BEEF-vdW predicts that a neutral O interstitial in NiCu5In2 (space group P4/mmm) (32-atom cell) has a density of states within about 0.4 eV of the Fermi level of 0.360 states/eV per atom. WC predicts that LaYPd4Al2 (space group P-6m2, No. 187) has a density of states within about 0.4 eV of the Fermi level of 0.550 states/eV per atom. HSE06 predicts that neutral antisite Ti on the Hf sublattice in Hf3Ti4TaN8 (space group R-3m, No. 166) (32-atom host supercell) has a density of states within about 0.4 eV of the Fermi level of 0.321 states/eV per atom. r2SCAN+rVV10 gives the neutral Zr vacancy in ZrCoPt2 (space group P4/mmm, No. 123) (32-atom host supercell) a density of states within about 0.4 eV of the Fermi level of 0.434 states/eV per atom, a spin polarisation near the Fermi level of -62.55 %, a net spin moment of the cell of 10.63 μB and a largest spin moment on one atom of 1.788 μB.